Simulation summary

When the band of the N-C stretch of CH2 bonded to C and N (mixed with the antisymmetric Si-N stretch of N bonded to two C and two Si; the 3rd highest in wavenumber of 3 such; one mode per cell) at the reacting site after the step Hf(NEtMe)4 → Hf(NEtMe)3* + NEtMe* on bare α-quartz SiO2(0001), closed by siloxane bridges (1.4 nm² cell) is calculated with r²SCAN+rVV10 (remark: such values missed their lab check in r2SCAN+rVV10; the product may have lower forms; less sure, as it couples to atoms that were held), the harmonic wavenumber is 723 cm-1 and the ω<sub>harm</sub> (D in place of H) is 680 cm-1.